Calculated properties

Within r2SCAN+rVV10, Er7Ga2Si6 (Immm) is found to have a density ρ of 7.95 g/cc, a signed distance to the hull of all other phases (positive above) of 16 meV atom⁻¹ and a N(E<sub>F</sub>) of 0.47 per eV per atom. GeSbTe (P-3m1) was studied in r2SCAN+rVV10, where its density ρ equals 5.97 g/cc, its signed distance to the hull of all other phases (positive above) equals 55 meV atom⁻¹, its crystal binding energy relative to isolated atoms equals 3.14 eV per atom and its N(E<sub>F</sub>) equals 0.10 per eV per atom. KNaGa2Bi2Sb6 (Pmn21) (temperature: 600, bands: hse06, carriers: electrons, doping: 19) was studied in perturbation theory (r2SCAN), where its high-frequency dielectric constant ε<sub>∞</sub> used in the AMSET calculation equals 14.4. GaInCaO<sub>4</sub> (Pnma) was studied in r2SCAN meta-GGA, where its net spin moment equals 0.00 μB/atom. RhNbGe (F-43m) (temperature: 300, grain: 20) was studied in Boltzmann equation in PET-MAD, on a structure that the potential relaxed and DFT didn't, where its mean phonon thermal conductivity κ<sub>ph</sub> at 300 K and 20 nm grain size from the Boltzmann transport equation with a machine-learned interatomic potential equals 7.91 W/m-K. WNiSe<sub>2</sub>Cl<sub>2</sub> (P3m1) was studied in r2SCAN+rVV10, where its bulk modulus B<sub>0</sub> equals 41 GPa. Within r2SCAN meta-GGA, Fe<sub>6</sub>Si<sub>6</sub>H (P2<sub>1</sub>) is found to have an average volume per atom of 10.2 Å3/atom. Within r2SCAN meta-GGA, Zr9N8 (I4/mmm) is found to have an average volume per atom of 12.8 Å3/atom.